Calculated properties

Crystal  Space group  System  Functional  ε$_{∞}$ used in AMSET
AsSe2  P21  -  perturbation theory (r2SCAN)  10.2
monoclinic Cu2 O7 Sr4  No. 14  -  perturbation theory (r2SCAN+U)  6.1
InGa3Se4  P63mc  -  perturbation theory (r2SCAN)  6.5
orthorhombic Ge1 Se2  No. 43  -  perturbation theory (r2SCAN)  5.7
monoclinic Ag1 Ga1 Te3 Zn1  No. 8  -  perturbation theory (r2SCAN)  9.6
orthorhombic Cu1 In3 P2 S2  No. 42  temperature: 600, bands: hse06, carriers: electrons, doping: 19  perturbation theory (r2SCAN)  9.7
monoclinic Br1 Cd1 S2 Sb1  No. 12  -  perturbation theory (r2SCAN)  7.6
tetradymite (Bi2Te2S)  R-3m  -  perturbation theory (r2SCAN)  17.1
Zn2Si2AsP3  C2  temperature: 600, bands: hse06, carriers: holes, doping: 19  perturbation theory (r2SCAN)  9.8
scheelite-type BaWO4  I41/a  -  perturbation theory (r2SCAN+U)  3.3
orthorhombic Cu2 Rb1 Ta1 Te4  No. 40  -  perturbation theory (r2SCAN)  6.9
CdGaSbS  Pmn21  temperature: 600, bands: hse06, carriers: holes, doping: 19  perturbation theory (r2SCAN)  9.2
orthorhombic Ru1 Si2  No. 64  -  perturbation theory (r2SCAN)  17.9
rock-salt BaTe  No. 225  -  perturbation theory (r2SCAN)  5.4
CdZn4Se4S  Imm2  -  perturbation theory (r2SCAN)  6.2
ottemannite Sn$_{2}$S$_{3}$  -  -  perturbation theory (r2SCAN)  8.6
tetragonal Cd1 Cu2 O4  No. 88  -  perturbation theory (r2SCAN+U)  9.5
Cd4TeSe3  P-43m  -  perturbation theory (r2SCAN)  6.9
tetragonal Cu1 In2 Li1 Se4  No. 82  -  perturbation theory (r2SCAN)  7.6
CuCd2GaTe4  I-4  temperature: 300, bands: hse06, carriers: holes, doping: 19  perturbation theory (r2SCAN)  9.4
monoclinic I2 Nb1 Se2  No. 12  -  perturbation theory (r2SCAN)  6.9
NbCoSn  F-43m  -  perturbation theory (r2SCAN)  22.0
Zn3TeS2  Fdd2  -  perturbation theory (r2SCAN)  6.3
chalcopyrite CdSnP2  I-42d  -  perturbation theory (r2SCAN)  10.6